Q: What does r2SCAN with HSE06 band edges give for Li on Be's site in MgBeS2 (I-42d) (in the growth that favours it most) (remark: further charges may be stable)?
A: The defect formation enthalpy with the Fermi energy at midgap is 0.15 eV.

Q: What does r2SCAN with HSE06 band edges give for an oxygen atom occupying a phosphorus lattice site (O_P) in Cd2GeP4 (Pnma, #62) (4c site (0.1, 0.25, 0.96), most favorable growth conditions for this defect)?
A: The defect formation enthalpy with the Fermi energy at midgap is 1.85 eV.